Simulation summary

| formula | space group | functional | remark | E_form [eV/atom] |
|---|---|---|---|---|
| Ba2BiPO2Te3 | Cm | DFT-PBEsol | - | -1.40 |
| ordered Ga0.25In0.75P0.5Sb0.5 | Pm | optB88-vdW | doubtful: it includes the strain energy of another functional's geometry | -0.09 |
| Li3CrH6 | C2/m | DFT (r2SCAN) | - | -0.32 |
| LiLuNiSn | F-43m | MS0 | - | -0.62 |